{"compound": "LaPdSi", "space_group": "P213, No. 198", "system": "Y_La defect, 1 of 8 replaced", "method": "DFT (r2SCAN)", "density of states within about 0.4 eV of the Fermi level [states/eV per atom]": 0.487}
{"compound": "tin sesquisulfide (Sn2S3)", "system": "V_S^{×} defect (4-fold site) in a sheet, calculated in a cell of 30 atoms", "method": "DFT-PBEsol", "electron affinity [eV]": 4.74}
{"compound": "Ag2Cl3Na (100)", "space_group": "I4/mmm, No. 139", "system": "film thickness 7.8 Å", "method": "r2SCAN+rVV10", "electron affinity [eV]": 3.47}
{"compound": "B3SnTa4", "space_group": "P63/mmc, No. 194", "system": "V_B^{×} defect (site 1 of 2), supercell size: 48 atoms, reference: pure elements", "method": "r2SCAN+SOC", "defect formation energy [eV]": 1.82}
{"compound": "GeNiSr2", "space_group": "R3m, No. 160", "method": "DFT-PBEsol", "remark": "without LO-TO splitting", "top optical phonon [cm⁻¹]": 216}
{"compound": "barium indate (Ba2In2O5)", "space_group": "P4/mmm, No. 123", "method": "DFT-PBEsol", "energy of formation [eV per atom]": -2.08}
{"compound": "KNa2Sb", "space_group": "Fm-3m", "system": "(110) surface, 8.2 Å film", "method": "DFT (r2SCAN)", "surface energy [J/m²]": 0.44}
{"compound": "Sn2Ta (010)", "space_group": "Fddd, No. 70", "system": "film thickness 7.3 Å", "method": "hybrid DFT (HSE06)", "remark": "doubtful", "work function [eV]": 4.14}
{"compound": "Al2CdTe4", "space_group": "P-42m, No. 111", "system": "Zn_Al defect, 1 of 8 replaced", "method": "vdW-DF3-opt1", "computed widest gap near the Fermi level [eV]": 1.496, "computed gap between filled and empty levels [eV]": 0.000}
{"compound": "Ba2OS5Sn2", "space_group": "I4/mmm, No. 139", "method": "hybrid DFT (HSE06)", "computed band gap [eV]": 0.00}
{"compound": "Cd2GeSe4 (101)", "space_group": "I-42m, No. 121", "system": "film thickness 15.7 Å", "method": "PET-MAD-S 1.6 (machine-learned potential)", "surface energy [J/m²]": 0.28}
{"compound": "BiGePd (100)", "space_group": "C2/m, No. 12", "system": "film thickness 8.8 Å", "method": "DFT (r2SCAN)", "mean distance to the nearest neighbour [Å]": 2.614, "distance between the film's outermost nuclei [Å]": 6.349, "shortest distance between two atoms [Å]": 2.506}
{"compound": "AgF6Fr2Ga", "space_group": "Fm-3m, No. 225", "system": "Cd_Ga defect, 1 of 4 replaced", "method": "DFT-PBEsol", "remark": "doubtful", "substitution energy [eV]": 2.88}
{"compound": "Au4Hf3In2Zr", "space_group": "Amm2, No. 38", "method": "DFT-PBEsol", "bulk modulus [GPa]": 146}
{"compound": "La4PdZn", "space_group": "P4/mcc, No. 124", "method": "DFT-PBEsol", "volume [Å³ per atom]": 27.5}
{"compound": "Al3Cu2Sc", "space_group": "P6/mmm, No. 191", "system": "Hf_Sc defect, dopant: Hf, 11.1%", "method": "r2SCAN+SOC", "density of states within about 0.4 eV of the Fermi level [states/eV per atom]": 0.288}
{"compound": "AlNbO7Sc2 (010)", "space_group": "Cm, No. 8", "system": "film thickness 4.4 Å", "method": "vdW-DF3-opt1", "ionization potential [eV]": 5.79}
{"compound": "InN2Ti4Zn", "space_group": "P-6m2, No. 187", "method": "HSE03", "density of states within about 0.4 eV of the Fermi level [states/eV per atom]": 0.367}
{"compound": "HfNbO6Pb2", "space_group": "I4mm, No. 107", "system": "V_O^{×} defect (site 2 of 3), calculated in a cell of 30 atoms", "method": "DFT-PBEsol", "density of states within about 0.4 eV of the Fermi level [states/eV per atom]": 0.341}
{"compound": "TaAu5", "space_group": "P-62m", "system": "(10-10) surface, 17.1 Å film", "method": "hybrid DFT (HSE06)", "density of states within about 0.2 eV of the Fermi level [states/eV per atom]": 0.366}
{"compound": "Cd4ZnSeTe4", "space_group": "Cm", "system": "(010) surface, 8.9 Å film", "method": "DFT (LDA)", "ionization potential [eV]": 5.56}
{"compound": "CdHg3Se2Te2", "space_group": "R3m", "system": "(11-20) surface, 4.5 Å film", "method": "DFT (LDA)", "remark": "doubtful: it includes the strain energy of another functional's geometry", "surface energy [J/m²]": 0.24}
{"compound": "CoFe2Pd3 (110)", "space_group": "P4/mmm, No. 123", "system": "film thickness 7.5 Å", "method": "DFT-PBEsol", "work function [eV]": 4.73}
{"compound": "Pb5CdS6", "space_group": "C2/m", "system": "(010) surface, 18.5 Å film", "method": "DFT-PBEsol", "surface energy [J/m²]": 0.45}